First-principles data

Ba6PN2F3 (C2/m) by r²SCAN+rVV10 -> mean Bader charge (Ba) 1.37 e, mean Bader charge (P) -1.83 e, mean Bader charge (N) -1.84 e, mean Bader charge (F) -0.90 e
Na4LiPa3S8 (sodium lithium protactinium sulfide) (R-3m) by DFT-r2SCAN -> mean Bader charge (Na) 0.87 e, mean Bader charge (Li) 0.91 e, mean Bader charge (Pa) 2.14 e, mean Bader charge (S) -1.35 e